First-principles data

compound & case & theory & remark & shortest Ru–Ru bond length [Å] & longest Ru–Ru bond length [Å] & Ru(surface)-Cl(adsorbate) bond distance [Å] \\
\hline
uncovered (0001) face of ruthenium & surface Ru atom (bonded to 9 Ru, and to Cl of the adsorbate; level with the adsorbate-free surface's top heavy atom; one of 7 alike) beside reacted WCl6 (split into Cl4W (on Ru) and 2 × Cl (on Ru)), coverage 0.99 per nm² & r2SCAN+rVV10 & other products may be lower & 2.55 & 2.75 & 2.50 \\